Calculated properties

formula  space group  system  functional  remark  result
α-Al2O3  R-3c, #167  H_i–C_Al pair, charge 0, C3 symmetry, local vibrational mode: the 2nd highest of 4, a bend or wag of H across its bond to C, 2-fold degenerate  DFT (r2SCAN)  -  harmonic wavenumber 1416 cm-1; harmonic wavenumber (D in place of the defect's H) 1045 cm-1
dimerized Si(100) slab (2×1 reconstruction, one terminal H per dimer atom)  -  gain peak (mostly the umbrella of CH3 bonded to C) in the infrared difference spectrum (after less before, reacting groups only, field normal to the surface, 20 cm-1 line width) of the step Si-H* + Si(nPr)Cl3 → Si-Si(nPr)Cl2* + HCl, lateral cell size 1.2 nm²  r2SCAN+rVV10  the product may have lower forms  harmonic wavenumber 1393 cm-1